- FHK2 (P4/mmm, No. 123), +1% biaxial strain in the (110) plane: PBEsol volume 20 Å3/atom
- GeN8Si3Sn2 (Pm, No. 6), -3% biaxial strain in the (010) plane, other dimensions held: PBE0@PBE calculated minimum direct band gap 4.251 eV
- Ir2NbO8Ru (Imm2, No. 44): WC (remark: doubtful: it includes the strain energy of another functional's geometry) formation enthalpy -1.4 eV per atom
- CaGa5 (F-43m, No. 216), at 0.5 GPa: WC volume 20 Å3/atom